DFT results

Q: What does HSE06@PBE give for wolframite indium tantalate (+0.75% shear strain between [100] and [010])?
A: The computed band gap is 5.45 eV.

Q: What does CAM-B3LYP give for HfZrMo4O16 in Pm (-0.8% biaxial strain in the (001) plane)?
A: The computed band gap is 7.95 eV.

Q: What does r2SCAN+D3(BJ) give for SrSb<sub>4</sub>O<sub>6</sub>Br<sub>2</sub> in I4/mmm?
A: The computed band gap is 0.36 eV.

Q: What does r²SCAN give for the zirconium tungsten nitride Zr<sub>2</sub>W<sub>2</sub>N<sub>3</sub> in C2/m (+1.6% uniaxial strain along [100])?
A: The computed band gap is 0.00 eV.

Task: estimate the r²SCAN result for intermetallic Co<sub>3</sub>CuAl<sub>4</sub> in P2/m (+1.2% uniaxial strain along [001]).
Answer: computed band gap 0.00 eV

Q: What does HSE give for HgS in R3m?
A: The computed band gap is 0.43 eV.
Experimentally, HgS (α (cinnabar), P3121) has a band gap of 2.03 eV (298 K, direct).

Q: What does TM give for MnSi6 in Cmcm?
A: The computed band gap is 0.00 eV.

Q: What does GGA-PBEsol give for intermetallic YGa in Cmcm (+2% uniaxial strain along [100])?
A: The computed band gap is 0.00 eV.

Q: What does HSEsol give for Sc<sub>4</sub>CAs<sub>2</sub> in I4/mmm (on the lattice of Sc4CSb2)?
A: The computed band gap is 0.00 eV.

Task: estimate the HSEsol result for Ta3Mn8Mg in P3m1 (on the lattice of Ta3Mn8Zn).
Answer: computed band gap 0.00 eV

Task: estimate the optB88-vdW result for tetragonal cesium superoxide in I4/mmm (+1.2% biaxial strain in the (001) plane).
Answer: computed band gap 0.00 eV

Task: estimate the HSE result for lithium azide in R-3m (+2.25% shear strain between [0001] and [1-100]).
Answer: computed band gap 4.76 eV